At the DD-PBE0 on HSE06 geometries level, a C antisite on the Si site paired with substitutional Cl on the C site in 4H-SiC (4H polytype, charge +2, spin 1/2, on the hexagonal site of Si and the quasi-cubic site of C, about Cs symmetry, nucleus: Si with 4 C at 1.88 to 1.94 Å, 3.06 Å from the atom with the most spin, mean of 2 alike) shows a Voronoi spin population of the atom of 0.019 electrons.
At the r²SCAN on HSE06 geometries level, substitutional Ti on the Hf site paired with substitutional Zr on the Hf site in baddeleyite-type HfO2 (charge +1, spin 1/2, about C1 symmetry, nucleus: Zr with 7 O at 2.03 to 2.24 Å, part of the defect, 2.24 Å from the atom with the most spin) (remark: hardly checked against measurements for such a metal; the isotropic part is numerically unsure by about 3 MHz; the isotropic part lacks core polarization; in a test radical the isotropic part was over 25% off the all-electron value) shows a ⁹¹Zr Fermi contact term A_iso of 7.26 MHz.
At the RPBE on r²SCAN geometries level, Pt_Zr substitutional defect in amorphous Cu50Zr50 (unweighted average over sites) (remark: not checked against measurements; a learned potential made the glass; only 1 site gave a value) shows an E_f of the substitutional defect relative to bulk Pt and bulk Zr of -1.08 eV.
According to HSE06, substitutional N on the O site paired with a Si antisite on the Hf site in hafnon (HfSiO4) (charge -2, spin 1/2, about C1 symmetry, nucleus: O with 2 Si at 1.64 to 1.77 Å and 1 Hf at 2.31 Å, 1.77 Å from the atom with the most spin) has a Fermi contact hyperfine coupling a_iso of ¹⁷O of -84.6 MHz, a uniaxial hyperfine constant b of the oxygen-17 nucleus (A∥ = a + 2b) of -7.39 MHz, a nuclear quadrupole coupling constant of ¹⁷O of -4.56 MHz, a quadrupolar asymmetry parameter ηQ of 0.83, a Voronoi spin population of the atom of 0.051 electrons and a local s-channel spin population (PAW-sphere projection) of 0.009 electrons.
According to r²SCAN on HSE06 geometries, C on O's site next to Mg on Zr's site in monoclinic ZrO2 (P21/c) (charge -1, spin 1/2, on the O site with 3 Zr at a mean 2.09 Å, about C1 symmetry, nucleus: O with 3 Zr at 2.04 to 2.13 Å, 2.81 Å from the atom with the most spin) (remark: this charge is never the stable one) has a Voronoi spin population of the atom of 0.008 electrons.
At the rev-vdW-DF2 with HSE06 band edges level, substitutional Zn on the In site in cubic ordered In0.25Al0.75P (P-43m) (atomically ordered alloy, each species in equilibrium with its pure elemental phase) (remark: not checked against measurements) shows an E_form (EF at midgap) of 0.03 eV and a defect charge state q (EF at midgap) of -1 e.
According to a mean-field microkinetic model on r²SCAN+rVV10//rev-vdW-DF2 (worse than guessing on published processes), sequential thermal exposure of Ni/Si-terminated NiSi(010) (axes b < a < c) to NiCl2, then Si2Cl6, then H2 for NiSi ALD (doses: 10 Pa for 2 s then 100 Pa for 10 s then 100 Pa for 10 s, with 5 s purges) (remark: this model missed its lab check; growth may be false or begin too cold, as the functionals may put it too far downhill; growth from the precursor alone may be false; saturation is unsure, as dense layers rebuild the surface; self-limited growth, off the film's composition) has a net GPC (Ni, 100 °C) of 5.8 atoms/nm² and a net GPC (Si, 100 °C) of 0.011 atoms/nm².
According to r²SCAN+rVV10, an adsorbed Au monomer on Cu(100) stretched biaxially by 3% (remark: not checked against measurements) has a lowest hopping diffusion barrier of 0.660 eV and an adatom–surface atom exchange barrier, Eex of 0.680 eV.
According to HSE06 ΔSCF on r²SCAN+rVV10 geometries, a C atom (bonded to O and 2 C, and to O of the surface) of intact adsorbed acetylacetone (enol) on clean (010) surface of β-Ga2O3 (adsorption density 0.73 nm⁻²) (remark: not checked against measurements; the surface is metastable, as it has a lower form; at best metastable, as a reacted form is lower; a bond of the surface opens) has a C 1s core-level binding energy shift ΔEB referenced to C bonded to O and 2 C in the free Hacac molecule (1.31, 1.38 and 1.49 Å from its heavy neighbors) of 0.27 eV.
At the LAK on r²SCAN geometries level, an O atom (bonded to 4 In; 3.81 Å from the defect) at an O vacancy holding one H (charge -1; as H on metal; the missing O was bonded to 4 In; nearest metals In at 1.6 Å, In at 2.0 Å, In at 2.3 Å, In at 2.7 Å and In at 3.8 Å) in amorphous In-Ga-Zn oxide (In:Ga:Zn = 4:1:1) (remark: such values missed their lab check; a learned potential made the glass; it may ionize in a larger cell; metals trap two of the electrons, and in HSE06 such forms are almost never as stable as charge +1) shows a ¹⁷O C_Q of -1.61 MHz.
At the r2SCAN level, an O atom (bonded to 1 Ga and 3 Zn at 1.85 to 2.08 Å) in amorphous In-Ga-Zn oxide (In:Ga:Zn = 1:3:6) (defect-free, quenched sample 6) (remark: such values missed their lab check; a learned potential made the glass) shows a ¹⁷O C_Q of -4.02 MHz and a ηQ of 0.20.
At the HSE06 on r²SCAN geometries level, an O atom (bonded to 3 In; 3.63 Å from the defect) at an O vacancy (charge 0; the missing O was bonded to 3 In; nearest metals In at 1.8 Å, In at 1.9 Å, In at 2.2 Å, Zn at 3.4 Å and Zn at 3.5 Å) in a-InZnO (In:Zn = 5:1) (remark: such values missed their lab check; a learned potential made the glass; it may ionize in a larger cell; includes a lasting rearrangement of the glass) shows a ¹⁷O C_Q of 3.52 MHz.
At the ωB97M-V/SMD//B3LYP-D4 level, Cd–S bond cleavage in Cd(OH)(H2O)2-SH (a cluster model of CdS) by HF in aqueous solution (with 3 extra explicit water molecules and 1 M etchant, route where the new group first attaches to the metal) (remark: this method missed its lab check; the change with temperature is unreliable; the metal has fewer neighbors than in many solids, so may react far more easily than its film; the metal may hold too few waters; ωB97M-V's barriers on metals are below measured ones) shows a largest free energy barrier at 80 °C measured from the reactants or any preceding minimum of 65.5 kJ/mol and a log10 of the pseudo-first-order Eyring rate constant per bond in s⁻¹ at 80 °C and 1 mol/L etchant of 3.2.
According to LAK on r²SCAN geometries, an O atom (bonded to 3 Ga; 2.94 Å from the defect) at an O vacancy holding one H (charge +1; as H on metal; the missing O was bonded to 3 Ga; nearest metals Ga at 1.9 Å, Ga at 2.2 Å, Ga at 2.5 Å, Ga at 3.4 Å and Ga at 3.4 Å) in a-InGaO (In:Ga = 1:5) (remark: such values missed their lab check; a learned potential made the glass; includes a lasting rearrangement of the glass) has a ¹⁷O C_Q of -4.64 MHz.
At the binary-encounter-Bethe (BEB) theory on G0W0 levels//ωB97X-D3(BJ) level, gaseous Rh(PF3)3 (name: tris(trifluorophosphine)rhodium) (remark: not checked against measurements) shows a total ionization cross section at an incident electron energy of 70 eV of 22.9 Å², a total ionization cross section at an incident electron energy of 100 eV of 23.9 Å², a total ionization cross section at an incident electron energy of 200 eV of 21.3 Å², a total ionization cross section at an incident electron energy of 500 eV of 13.7 Å² and a total ionization cross section at an incident electron energy of 1000 eV of 8.67 Å².
According to PBEsol + harmonic transition-state theory on rescaled r²SCAN geometries and vibrations, Ar_i diffusion in cubic RuSi (Pm-3m) (stable configuration: substitutional Ar on the Si sublattice plus the ejected Si atom) (remark: not checked against measurements; the small cell strains the interstitial, raising its energy; the small cell strains the saddle, raising its energy; most of the impurity would be trapped at vacancies, so a measured diffusivity would be lower) has a base-10 logarithm of the diffusivity D (m²/s) at 100 °C of -25.2, a base-10 logarithm of the diffusivity D (m²/s) at 400 °C of -17.4, a base-10 logarithm of the diffusivity D (m²/s) at 800 °C of -13.8, an effective activation energy of diffusivity, −kB d(ln D)/d(1/T), at 400 °C of 1.29 eV and a log10 of the diffusion pre-exponential factor D0 (m²/s) at 400 °C of -7.8.
According to HSE06 ΔSCF on r²SCAN+rVV10 geometries, an F atom (bonded to 2 La of the surface) of reacted ClF3 (split into ClF (on La) and 2 × F (on La)) on bare hexagonal La2O3(0001) (coverage 0.83 per nm²) (remark: its lab check passed, but had no case like this; other products may be lower; a little less sure, as it converged slowly) has a F 1s binding energy (referenced to the vacuum level of the adsorbate-free surface, calibrated to one measured line) of 688.49 eV.
At the DD-r²SCAN level, substitutional Cr on the Si site in orthorhombic Si2N2O (Cmc21) (M_tot = 3 μ_B at q = -1, M_tot = 4 μ_B at q = -2) (remark: such values missed their lab check) shows a Franck–Condon relaxation energy in charge state -1 after a vertical transition from charge state -2 of 1.07 eV, a HR factor, q = -1, starting at the q = -2 geometry of 18, an effective phonon energy ħΩ in charge state -1, along the -1/-2 configuration coordinate of 53 meV, a Franck–Condon relaxation energy in charge state -2 after a vertical transition from charge state -1 of 1.02 eV, a HR factor, q = -2, starting at the q = -1 geometry of 18 and an effective phonon energy ħΩ in charge state -2, along the -1/-2 configuration coordinate of 47 meV.
According to rev-vdW-DF2, SiBr adsorbed on Si-terminated ZrSi2(021) (axes c < a < b) has a minimum Si-Si bond length between adsorbate and surface of 2.41 angstrom, a nearest surface Zr distance from adsorbate Si of 2.94 angstrom and an intra-adsorbate Si–Br bond length of 2.27 angstrom.
At the r2SCAN level, an O atom (bonded to 2 In and 1 Ga; 3.63 Å from the defect) at interstitial H (charge +1; as a hydroxyl; nearest metals Ga at 2.4 Å, In at 2.6 Å, In at 2.7 Å, In at 2.9 Å and In at 3.1 Å) in a-InGaO (In:Ga = 3:1) (remark: such values missed their lab check; a learned potential made the glass) shows a ¹⁷O C_Q of 5.82 MHz and a ηQ of 0.32.
At the rev-vdW-DF2 level, MoO2F2 adsorbed on Mo(110) precovered with 10.7 NH per nm² (1.12 nm² cell) (remark: this method missed its lab check on clean surfaces; the layer rearranges into a higher form than its reference, and a lower one may exist; it may split as it lands) shows an adsorption energy difference from the bare surface (positive if weaker) of 1.32 eV.
According to LC-ωPBE-D3(BJ)/SMD//B3LYP-D4, the aqueous cleavage of the Si-Ge bond of Si(OH)F2-GeH3 (a cluster model of SiGe) by HF2⁻ (3 further explicit waters, etchant at 1 mol/L, associative path) (remark: this method missed its lab check; in ωB97M-V/SMD it lies below a neighboring minimum, so is no barrier from that side) has a G(TS4) − G(separated reactants) for H transfer at 25 °C of 31.6 kJ/mol and a relative Gibbs energy of TS5 (H transfer, 25 °C, separated reactants = 0) of 22.2 kJ/mol.
According to ωB97X-V, the product complex of the gas-phase reaction MoO2(acac)2 + Si(NH2)3 → MoO(acac)2 + Si(O)(NH2)3 (doublet; second reactant: a molecular model of a K centre, which is a threefold Si with an unpaired electron; surface modeled: silicon nitride; acac: acetylacetonate) has a length of the Mo–O bond that is cleaved in the reaction of 1.90 angstrom, a Mo–O Mayer BO (bond cleaved in the reaction) of 0.89, a r(Si–O) for the bond made in the reaction of 1.64 angstrom and a Mayer bond order of the Si–O bond formed in the reaction of 1.09.
According to r²SCAN+rVV10//rev-vdW-DF2, the overall CoSi2(s) deposition reaction from CoH(PF3)4(g), Si2Cl6(g) and 5/2 H2(g), releasing 4 PF3(g) and 6 HCl(g) (remark: this method missed its lab check, putting depositions too far uphill) has a reaction energy without zero-point or thermal corrections of 6.14 eV, a thermodynamic driving force as ΔG of reaction at 200 °C, each gas at 1 bar of 1.78 eV, a thermodynamic driving force as ΔG of reaction at 300 °C, each gas at 1 bar of 0.94 eV and a thermodynamic driving force as ΔG of reaction at 400 °C, each gas at 1 bar of 0.12 eV.